1. chalcopyrite MgSnAs2 (I-42d), temperature: 300: r²SCAN+rVV10 lattice thermal conductivity along c at 300 K by the Boltzmann equation in r2SCAN 13.47 W/(m K), rise in the lattice thermal conductivity in r2SCAN with dispersion forces at 300 K with one isotope of each element 2.0 %
2. Ag2 Ge1 Mg1 Te4 (I-4), temperature: 300: r²SCAN+rVV10 lattice thermal conductivity along c at 300 K by the Boltzmann equation in r2SCAN 0.85 W/(m K)
3. Be3GeP2S2 (P-4m2), temperature: 300: r²SCAN lattice thermal conductivity along c at 300 K by the Boltzmann equation in r2SCAN 26.89 W/(m K)
4. CdI2-type silicon disulfide, temperature: 300: r²SCAN+D4 lattice thermal conductivity along c at 300 K by the Boltzmann equation in r2SCAN 2.86 W/(m K)
5. Cs8 Sb4 Sn1 (Fd-3m), temperature: 300: r²SCAN lattice thermal conductivity along c at 300 K by the Boltzmann equation in r2SCAN 0.36 W/(m K)
6. Ga1 N1 O1 Zn1 (P3m1), temperature: 300, grain: 20: r²SCAN lattice thermal conductivity along c at 300 K by the Boltzmann equation in r2SCAN 63.13 W/(m K)
7. zirconium dibromide (ZrBr2) (R-3m), temperature: 300: r²SCAN+rVV10 lattice thermal conductivity along c at 300 K by the Boltzmann equation in r2SCAN 1.27 W/(m K)
8. tetradymite-type Bi2Te2Se, temperature: 300: r²SCAN+rVV10 lattice thermal conductivity along c at 300 K by the Boltzmann equation in r2SCAN 0.71 W/(m K) [experiment: thermal conductivity 1.56 W/(m K) (total, zero Seebeck coefficient)]
9. beta-molybdenum disilicide (P6_222), temperature: 300: r²SCAN lattice thermal conductivity along c at 300 K by the Boltzmann equation in r2SCAN 24.91 W/(m K), rise in the lattice thermal conductivity in r2SCAN at 300 K with one isotope of each element 10.2 % [experiment: MoSi2 (I4/mmm): thermal conductivity 48.5 W/(m K) (293 K)]
10. ordered Mg0.75Hg0.25Te (P-43m), temperature: 300: r²SCAN+rVV10 lattice thermal conductivity along c at 300 K by the Boltzmann equation in r2SCAN 2.23 W/(m K)
11. thallium(III) chloride (TlCl3) (Fddd), temperature: 300: r²SCAN lattice thermal conductivity along c at 300 K by the Boltzmann equation in r2SCAN 0.88 W/(m K)
12. FeRuP8 (C2), temperature: 300: r²SCAN lattice thermal conductivity along c at 300 K by the Boltzmann equation in r2SCAN 37.78 W/(m K), rise in the lattice thermal conductivity in r2SCAN at 300 K with one isotope of each element 4.0 %